| Formula | System | Theory | Remark | Result |
|---|---|---|---|---|
| gaseous GeCl3(OEt) | name: trichloro(ethoxy)germane | ωB97M-V//ωB97X-D3(BJ) | - | anion relaxation energy (E_relaxed − E_neutral geometry) -1.50 eV |
| gaseous CoCl2(AsH3) | name: (arsine)dichlorocobalt | ωB97M-V//ωB97X-D3(BJ) | - | anion relaxation energy (E_relaxed − E_neutral geometry) -0.14 eV |
| gaseous MoCp2F | name: bis(cyclopentadienyl)fluoromolybdenum | ωB97M-V//ωB97X-D3(BJ) | - | anion relaxation energy (E_relaxed − E_neutral geometry) -0.32 eV |
| gaseous NiOF | name: fluorooxonickel | ωB97M-V//ωB97X-D3(BJ) | - | anion relaxation energy (E_relaxed − E_neutral geometry) -0.03 eV |
| gaseous CuMe2 | name: dimethylcopper | ωB97M-V//ωB97X-D3(BJ) | - | anion relaxation energy (E_relaxed − E_neutral geometry) -0.91 eV |
| gaseous Ta(NEt2) | name: (diethylamido)tantalum | ωB97M-V//ωB97X-D3(BJ) | - | anion relaxation energy (E_relaxed − E_neutral geometry) -0.06 eV |
| gaseous WClBr2 | name: dibromochlorotungsten | ωB97M-V//ωB97X-D3(BJ) | - | anion relaxation energy (E_relaxed − E_neutral geometry) -0.58 eV |
| gaseous Rh(OAc) | name: (acetato)rhodium | ωB97M-V//ωB97X-D3(BJ) | a ground state's spin is unsure | anion relaxation energy (E_relaxed − E_neutral geometry) -0.11 eV |
| gaseous In(C5Me5)Me | name: methyl(pentamethylcyclopentadienyl)indium | ωB97M-V//ωB97X-D3(BJ) | a structure keeps a stray imaginary mode | anion energy at the rearranged equilibrium geometry minus that at the neutral geometry -0.61 eV |
| gaseous Ta(NH2) | name: amidotantalum | ωB97M-V//ωB97X-D3(BJ) | - | anion relaxation energy (E_relaxed − E_neutral geometry) -0.02 eV |
| gaseous CoClBr2 | name: dibromochlorocobalt | ωB97M-V//ωB97X-D3(BJ) | not a one-electron transition, so may not be a spectrum's first strong band | anion relaxation energy (E_relaxed − E_neutral geometry) -0.35 eV |
| gaseous Mo(iPrCp)2H | name: hydridobis(isopropylcyclopentadienyl)molybdenum | ωB97M-V//ωB97X-D3(BJ) | - | anion relaxation energy (E_relaxed − E_neutral geometry) -0.06 eV |
| gaseous MoF2(NH2) | name: amidodifluoromolybdenum | ωB97M-V//ωB97X-D3(BJ) | a ground state's spin is unsure | anion relaxation energy (E_relaxed − E_neutral geometry) -0.05 eV |
| gaseous EtCp | name: ethylcyclopentadienyl radical | ωB97M-V//ωB97X-D3(BJ) | - | anion relaxation energy (E_relaxed − E_neutral geometry) -0.23 eV |
| gaseous Ta(OMe) | name: methoxotantalum | ωB97M-V//ωB97X-D3(BJ) | - | anion relaxation energy (E_relaxed − E_neutral geometry) -0.23 eV |
| gaseous ZrBr2 | name: zirconium dibromide | ωB97M-V//ωB97X-D3(BJ) | a ground state's spin is unsure | anion relaxation energy (E_relaxed − E_neutral geometry) -0.15 eV |
| gaseous Cu(NH2)(acac) | name: (acetylacetonato)(amido)copper | ωB97M-V//ωB97X-D3(BJ) | - | anion relaxation energy (E_relaxed − E_neutral geometry) -0.66 eV |
| gaseous V(NH2)2 | name: diamidovanadium | ωB97M-V//ωB97X-D3(BJ) | a ground state's spin is unsure; spin-contaminated; the ion may have a lower form | anion relaxation energy (E_relaxed − E_neutral geometry) 0.05 eV |
| gaseous RhClBr2 | name: dibromochlororhodium | ωB97M-V//ωB97X-D3(BJ) | a ground state's spin is unsure | anion relaxation energy (E_relaxed − E_neutral geometry) -1.04 eV |
| gaseous InCl(OiPr) | name: chloro(isopropoxo)indium | ωB97M-V//ωB97X-D3(BJ) | - | anion relaxation energy (E_relaxed − E_neutral geometry) -0.69 eV |
| gaseous AsOBr2 | name: dibromooxoarsenic | ωB97M-V//ωB97X-D3(BJ) | - | anion relaxation energy (E_relaxed − E_neutral geometry) -0.57 eV |
| gaseous Mo(MeCp)(NO) | name: (methylcyclopentadienyl)(nitrosyl)molybdenum | ωB97M-V//ωB97X-D3(BJ) | a ground state's spin is unsure | anion relaxation energy (E_relaxed − E_neutral geometry) -0.21 eV |